DFT results

HSE06 ΔSCF on r2SCAN geometries predicts that an In atom (with a share of the trapped electrons; neighbours O at 2.08, 2.35, 2.35 and 2.48 Å; nearest metal In at 2.87 Å; 2.06 Å from the defect) at an O vacancy holding one H (charge -1; as H on metal; the missing O was bonded to 3 In; nearest metals In at 2.1 Å, In at 2.1 Å, In at 2.2 Å, Ga at 3.3 Å and In at 3.3 Å) in amorphous phase of In-Ga-Zn-O with 2:1:2 cation stoichiometry (remark: not checked against measurements; a learned potential made the glass; metals trap two of the electrons, and in HSE06 such forms are almost never as stable as charge +1; without the cell's charged background, about 0.2 eV higher per unit of positive charge) has an In 3d XPS binding energy shift vs. the mean over In atoms in the defect-free film of -0.10 eV. r2SCAN+rVV10 gives a single Cu adatom on Ta(110) under 1.5% of biaxial compression (remark: this method missed its lab check on metal adatoms) an energy change on adsorbing an isolated atom on the surface (negative if bound) of -4.125 eV. HSE06 ΔSCF on r2SCAN+rVV10 geometries predicts that a C atom (in C13H17HfO; bonded to H, 2 C and Hf; one of 8 alike) of the adsorbed product of the step O-H* + Hf(MeCp)2Me(OMe) → O-Hf(MeCp)2(OMe)* + CH4 on α-cristobalite SiO2(101) with 4.9 single silanols per nm² (coverage 0.61 per nm²) (remark: its lab check passed, but had no case like this; the product may have lower forms) has a C 1s core-level binding energy (CLBE, from the surface's pre-adsorption vacuum level, aligned to one measured peak) of 290.20 eV. r2SCAN + T-matrix and Boltzmann transport predicts that the point defect S_C in 4H-SiC (4H polytype, C(h) site, q = +2, no phonon-carrier scattering, directionally averaged) (remark: this method missed its lab check on dopants that give free carriers; the defect's scattering is probably a little low) has a lattice thermal conductivity at room temperature for a defect concentration of 1 × 10¹⁷ cm⁻³ of 428 W/mK, a phonon thermal conductivity at room temperature and a defect density of 1 × 10¹⁸ cm⁻³ of 424 W/mK, a phonon contribution to the thermal conductivity at room temperature with 1 × 10¹⁹ defects per cm³ of 392 W/mK, a lattice thermal conductivity κL (300 K, 1e20 defects/cm³) of 284 W/mK and a κL at room temperature with 1 × 10²¹ defects/cm³ of 149 W/mK. rev-vdW-DF2 predicts that OSiO_ad → SiO_ad + O_ad on PtSi (011) (Si-terminated, axes b < a < c) (remark: this method missed its lab check) has a barrier height from the adsorbed reactant to the transition state of 1.62 eV. CCSD(T)//PBE0-D3(BJ) gives the gas-phase reaction CH2ICHO → CH2CO + HI (remark: not checked against measurements) an enthalpy of reaction at 298 K of 60.7 kJ mol⁻¹. PBEsol on HSE06 geometries predicts that the model's 2 In atoms bonded to seven O in the amorphous InGa3Zn2O8 in a stack of a-HfO2/a-InGa3Zn2O8 stack (remark: atoms' shifts narrowly missed their lab check; one small model of the interface) has a ⟨ΔEB⟩ of In 3d (initial state, zero at the mean line inside the amorphous InGa3Zn2O8) of 0.12 eV, a minimum initial-state ΔBE(In 3d) vs. mean line in the a-InGa3Zn2O8 interior of 0.08 eV and a highest initial-state In 3d binding energy shift with respect to the average inside the a-InGa3Zn2O8 of 0.17 eV. r2SCAN ΔSCF on r2SCAN+rVV10 geometries gives a C atom (bonded to 3 H and Al; one of 2 alike) of intact adsorbed AlMe2(OiPr) on (OH + H)/Si(100)-(2×1) (one pair per dimer, all OH on one side of the row) (adsorbed at a surface density of 0.85 × 10¹⁴ per cm²) (remark: not checked against measurements) a C 1s BE shift from the gas-phase DMAI value for C with bonds to 3 H and Al of -2.38 eV, an initial-state part of the C 1s shift (relative to C bonded to 3 H and Al in gaseous AlMe2(OiPr)) of -0.78 eV and a final-state (screening) part of the C 1s shift (relative to C bonded to 3 H and Al in gaseous AlMe2(OiPr)) of -1.60 eV. HSE06 (relaxed in HSE06) gives H_i in a-In-Ga-Zn-O (In:Ga:Zn = 3:2:1) (model 7 (174 atoms/cell), Fermi level at EC, reservoir ½H2) (remark: a learned potential made the glass; the activation energy is too high, to judge by measurements) an E_f + Em (lowest formation energy, long-range migration barrier), q = +1 of 0.20 eV. r2SCAN+rVV10//rev-vdW-DF2 gives the reaction AlH2(MeCp)* → AlH2* + (MeCp)* on Al/Sc-terminated Al3Sc(111) (remark: the same calculation in rev-vdW-DF2 missed its lab check; DFT didn't follow the whole path) a barrier height from the adsorbed reactant to the transition state of 0.43 eV and an Ea,app (from the gas-phase reactant) of -1.53 eV. detailed balance with unit sticking on optB88-vdW//rev-vdW-DF2 gives adsorbed H2 on Rh(111) (remark: the same calculation in rev-vdW-DF2 missed its lab check on binding energies) a log10 of the desorption rate constant in s⁻¹ at 200 °C of 10.3, a log10 of the desorption rate constant in s⁻¹ at 300 °C of 10.9 and a log10 of the desorption rate constant in s⁻¹ at 400 °C of 11.3. HSE06 + Boltzmann transport with a constant mean free path predicts that θ-CuAl2 [I4/mcm] (r²SCAN geometry) (remark: the same calculation in r2SCAN missed its lab check; a component's sign depends on the scattering that is assumed) has an ordinary Hall coefficient for B ∥ a and ωcτ ≪ 1 at 295 K (RH < 0 for electrons) of 1.00 ×10⁻¹⁰ m³/C, an initial slope dρ_H/dB of the ordinary Hall resistivity at 295 K for B ∥ c (negative if electron-like) of -0.022 ×10⁻¹⁰ m³/C and a direction-averaged ordinary low-field Hall coefficient RH at 295 K (negative for electrons) of 0.660 ×10⁻¹⁰ m³/C. rev-vdW-DF2 predicts that SiClN(CH3)2* → SiN(CH3)2* + Cl* on the Si-terminated (10-11) surface of hexagonal MoSi2 has a stretched Si-Cl bond length in the TS geometry (bond breaking) of 2.43 Å, an abs(ν_imag) at the TS, rigid slab of 83 cm^-1, a Q_ads^TS (Bader, net) of -0.33 e and a zero-point vibrational energy correction to the forward reaction barrier of -0.05 eV. ωB97M-V/C-PCM//B3LYP-D4 gives aqueous-phase hydrolysis of the Si–O linkage in Si(OSiH3)2(CH3)-OSiH3, a cluster mimicking a low-dielectric-constant organosilicate, with the assistance of H2SO4 (3 additional explicit water molecules, 1 M preassociated etchant, associative pathway) (remark: this method missed its lab check) a free energy of the pre-reaction complex with respect to the isolated reactants at 25 °C of 22.5 kJ mol⁻¹, a ΔGIM relative to the sum of the isolated reactants (adduct intermediate, T = 25 °C) of 83.1 kJ mol⁻¹, a ΔG(TS2, Si–O cleavage + H transfer) vs. separated reactants at 25 °C of 80.4 kJ mol⁻¹ and a free energy of the product complex with respect to the isolated reactants at 25 °C of 36.9 kJ mol⁻¹. harmonic transition-state theory on RPBE//rev-vdW-DF2 gives the reaction SiH2OH* → SiH2* + OH* on Mo(110) a base-10 logarithm of the forward reaction rate constant in s⁻¹ at 200 °C of 4.8, a base-10 logarithm of the forward reaction rate constant in s⁻¹ at 300 °C of 6.1, a base-10 logarithm of the forward reaction rate constant in s⁻¹ at 400 °C of 7.0 and a log10 of the backward rate constant in site⁻¹ s⁻¹ at 300 °C and unit coverages of 5.2. binary-encounter-Bethe (BEB) theory on Hartree-Fock orbitals with an ωB97M-V threshold predicts that gaseous Co(acac)2 (name: bis(acetylacetonato)cobalt) (remark: not checked against measurements; its ionization threshold is unsure; Hartree-Fock's electronic state may differ from DFT's) has an electron collisional ionisation rate coefficient in a Maxwellian plasma with kT_e = 2 eV of 8e-16 m³/s, an electron collisional ionisation rate coefficient in a Maxwellian plasma with kT_e = 3 eV of 5.4e-15 m³/s, an electron collisional ionisation rate coefficient in a Maxwellian plasma with kT_e = 5 eV of 3.3e-14 m³/s and an electron collisional ionisation rate coefficient in a Maxwellian plasma with kT_e = 10 eV of 1.8e-13 m³/s.